First-principles data

formula & system & theory & remark & result \\
\hline
In-Ga-O in the amorphous phase (In:Ga at. ratio 2:1) & O atom (bonded to 3 In; 3.28 Å from the defect) at an O vacancy (charge +2; the missing O was bonded to 4 In; nearest metals In at 2.3 Å, In at 2.3 Å, In at 2.5 Å, In at 2.7 Å and Ga at 3.8 Å) & LAK on r²SCAN geometries & such values missed their lab check; a learned potential made the glass & ¹⁷O NMR quadrupolar coupling parameter C_Q 4.41 MHz \\
amorphous In-Ga-Zn oxide (In:Ga:Zn = 2:1:3) & O atom (bonded to 1 In and 3 Zn; 2.72 Å from the defect) at interstitial H (charge -1; as a hydroxyl; nearest metals Zn at 2.3 Å, Zn at 2.4 Å, Ga at 2.7 Å, Zn at 2.9 Å and Ga at 3.0 Å) & LAK on r²SCAN geometries & such values missed their lab check; a learned potential made the glass; it may ionize in a larger cell; metals trap two of the electrons, and in HSE06 such forms are almost never as stable as charge +1 & ¹⁷O NMR quadrupolar coupling parameter C_Q 4.69 MHz \\
non-crystalline In–Ga–Zn oxide with [In]:[Ga]:[Zn] = 5:1:6 & O atom (bonded to 2 In and 2 Zn; 3.63 Å from the defect) at an O vacancy holding one H (charge -1; as H on metal; the missing O was bonded to 2 In and 1 Ga; nearest metals Ga at 1.6 Å, In at 1.7 Å, In at 2.4 Å, Zn at 3.3 Å and Zn at 3.7 Å) & r2SCAN & such values missed their lab check; a learned potential made the glass; it may ionize in a larger cell; metals trap two of the electrons, and in HSE06 such forms are almost never as stable as charge +1 & ¹⁷O NMR quadrupolar coupling parameter C_Q 4.34 MHz; EFG asymmetry parameter η 0.47 \\
In-Zn-O in the amorphous phase (In:Zn at. ratio 2:1) & O atom (bonded to 3 In at 2.08 to 2.13 Å), quenched, defect-free, sample ID 8 & r²SCAN with semicore states & such values missed their lab check; a learned potential made the glass & ¹⁷O NMR quadrupolar coupling parameter C_Q 3.50 MHz \\
a-Ga$_{2}$O$_{3}$ & O atom (bonded to 3 Ga at 1.86 to 1.93 Å), quenched, defect-free, sample ID 8 & LAK on r²SCAN geometries & such values missed their lab check; a learned potential made the glass & ¹⁷O NMR quadrupolar coupling parameter C_Q 5.68 MHz \\
non-crystalline In–Ga–Zn oxide with [In]:[Ga]:[Zn] = 3:1:1 & O atom (bonded to 3 In; 2.80 Å from the defect) at an O vacancy holding two H (charge 0; as two H on metals; the missing O was bonded to 1 In and 2 Ga; nearest metals Ga at 2.0 Å, Ga at 2.2 Å, In at 2.7 Å, In at 3.4 Å and In at 3.6 Å) & HSE06 on r²SCAN geometries & such values missed their lab check; a learned potential made the glass & ¹⁷O NMR quadrupolar coupling parameter C_Q 4.67 MHz \\
Ga-Zn-O in the amorphous phase (Ga:Zn at. ratio 1:2) & O atom (bonded to 2 Ga and 2 Zn; 3.15 Å from the defect) at an O vacancy (charge 0; the missing O was bonded to 2 Ga and 1 Zn; nearest metals Zn at 1.5 Å, Ga at 1.9 Å, Ga at 2.4 Å, Zn at 3.2 Å and Zn at 3.4 Å) & HSE06 on r²SCAN geometries & such values missed their lab check; a learned potential made the glass & ¹⁷O NMR quadrupolar coupling parameter C_Q 2.40 MHz \\
In-Zn-O in the amorphous phase (In:Zn at. ratio 1:1) & O atom (bonded to 2 In and 2 Zn; 2.88 Å from the defect) at interstitial H (charge -1; as H on metal; nearest metals In at 1.9 Å, Zn at 2.0 Å, In at 2.2 Å, In at 3.0 Å and In at 3.4 Å) & HSE06 on r²SCAN geometries & such values missed their lab check; a learned potential made the glass; usually not the lowest form at this charge; includes a lasting rearrangement of the glass; the sign means little, as η is near 1 & ¹⁷O NMR quadrupolar coupling parameter C_Q -3.29 MHz \\